SevenNet-l3i5 (machine-learned potential) run on PbCdIrFe [P4mm, #99] finished: elastic stiffness coefficient c44 = 18.58 GPa, Voigt-Reuss-Hill Poisson ratio ν_VRH = 0.435, polycrystalline longitudinal sound velocity = 3.373 km/s, transverse elastic wave velocity in the polycrystal = 1.144 km/s, elastic-constant Debye temperature TD = 148.2 K
PBE+U run on FeGd2SrS5 [I4/mcm, #140] finished: largest atomic spin magnetic moment = 6.880 Bohr magnetons
PET-OMat-S+D3(BJ) (machine-learned potential) run on In8PAs7 [R3], -1.5% uniaxial strain along [1-100] finished: volume = 25.3 Å³/atom
rev-vdW-DF2 run on TiReS2Se2 [P3m1] finished: volume = 19.6 Å³/atom
PBE run on BiAgO2 [P4mm, #99] finished: calculated energy gap = 0.00 eV
PBEsol run on ordered W0.5Mo0.5Si2 [Cmme, #67], (010) in-plane biaxial strain of +2% finished: maximum first-shell bond length around tungsten = 2.647 Å, lattice strain Δd/d0 of the (010) planes = -0.675 %
PBEsol run on NiPt2Fe [P4/mmm, #123] finished: volume = 13.2 Å³/atom
r²SCAN run on AgCoB2 [Amm2, #38] finished: electronic DOS in a window of about ±0.2 eV centered on the Fermi energy = 0.379 states/eV per atom, Fermi velocity averaged over the Fermi surface = 3.190 10⁵ m/s